formula  system  method  remark  electric quadrupole coupling constant C_Q of the O-17 nucleus [MHz]
low-density amorphous structure of InGaZnO4 at 5.24 grams per cubic centimetre  O atom (bonded to 2 Ga and 1 Zn; 3.58 Å from the defect) at an O vacancy holding two H (charge +2; as one H on metal and a hydroxyl; the missing O was bonded to 2 Ga and 1 Zn; nearest metals Ga at 1.7 Å, Ga at 1.9 Å, In at 4.0 Å, Ga at 4.0 Å and Zn at 4.2 Å)  LAK on r2SCAN geometries  such values missed their lab check; a learned potential made the glass  4.54